{"formula": "B2CrGaO6", "sg": "R-3", "case": "neutral B vacancy, 40 atoms/cell", "xc": "PBEsol+DMFT", "maximum long-time d-shell magnetic moment in the paramagnetic phase [Bohr magnetons]": 2.975, "maximum short-time (τ = 0) d-shell moment [Bohr magnetons]": 3.113}
{"formula": "FeCoGa", "sg": "I4mm", "xc": "PBEsol+DMFT", "maximum long-time d-shell magnetic moment in the paramagnetic phase [Bohr magnetons]": 1.728, "maximum short-time (τ = 0) d-shell moment [Bohr magnetons]": 2.278}
{"formula": "HfTiSi", "sg": "P4/nmm", "xc": "PBEsol+DMFT", "maximum long-time d-shell magnetic moment in the paramagnetic phase [Bohr magnetons]": 0.277, "maximum short-time (τ = 0) d-shell moment [Bohr magnetons]": 1.652, "quasiparticle mass enhancement 1/Z": 1.218}
{"formula": "MgNi4P2", "sg": "P42/mnm", "xc": "PBEsol+DMFT", "maximum long-time d-shell magnetic moment in the paramagnetic phase [Bohr magnetons]": 0.056, "maximum short-time (τ = 0) d-shell moment [Bohr magnetons]": 0.987}
{"formula": "Co2PdPtSi2", "sg": "P4mm", "case": "Fe incorporated on the Co sublattice, 12.5% Fe-doped", "xc": "PBEsol+DMFT", "maximum long-time d-shell magnetic moment in the paramagnetic phase [Bohr magnetons]": 1.898, "maximum short-time (τ = 0) d-shell moment [Bohr magnetons]": 2.305}
{"formula": "Mn2CoSn3", "sg": "Cmmm", "case": "Ge substituting for Sn (site 2 of 2), 1 in 18", "xc": "PBEsol+DMFT", "maximum long-time d-shell magnetic moment in the paramagnetic phase [Bohr magnetons]": 2.414, "maximum short-time (τ = 0) d-shell moment [Bohr magnetons]": 2.862}
{"formula": "Br6MnNa2Pb", "sg": "R3", "case": "neutral Pb-on-Br antisite (site 2 of 2), 30 atoms/cell", "xc": "PBEsol+DMFT", "maximum long-time d-shell magnetic moment in the paramagnetic phase [Bohr magnetons]": 4.867, "maximum short-time (τ = 0) d-shell moment [Bohr magnetons]": 4.881}
{"formula": "CoTe (cobalt monotelluride)", "sg": "P4/nmm", "case": "Br incorporated on the Te sublattice, 1 out of 16", "xc": "PBEsol+DMFT", "maximum long-time d-shell magnetic moment in the paramagnetic phase [Bohr magnetons]": 0.463, "maximum short-time (τ = 0) d-shell moment [Bohr magnetons]": 1.489}
{"formula": "Nb2WTiO8", "sg": "Cmmm", "case": "(010) surface, 10.3 Å film", "xc": "PBEsol+DMFT", "maximum long-time d-shell magnetic moment in the paramagnetic phase [Bohr magnetons]": 0.153, "maximum short-time (τ = 0) d-shell moment [Bohr magnetons]": 1.482, "quasiparticle mass enhancement 1/Z": 1.095}
{"formula": "FeMnSi", "sg": "P-62m", "case": "Al incorporated on the Fe sublattice, 11.1% Al-doped", "xc": "PBEsol+DMFT", "maximum long-time d-shell magnetic moment in the paramagnetic phase [Bohr magnetons]": 2.828, "maximum short-time (τ = 0) d-shell moment [Bohr magnetons]": 3.138}
{"formula": "Ge2MnPdSr (100)", "sg": "I-4m2", "case": "d_slab = 4.3 Å", "xc": "PBEsol+DMFT", "maximum long-time d-shell magnetic moment in the paramagnetic phase [Bohr magnetons]": 3.614, "maximum short-time (τ = 0) d-shell moment [Bohr magnetons]": 3.732}
{"formula": "AlMn3Nb2", "sg": "P63/mmc", "case": "Hf incorporated on the Nb sublattice, 1 out of 12", "xc": "PBEsol+DMFT", "maximum long-time d-shell magnetic moment in the paramagnetic phase [Bohr magnetons]": 0.889, "maximum short-time (τ = 0) d-shell moment [Bohr magnetons]": 2.174}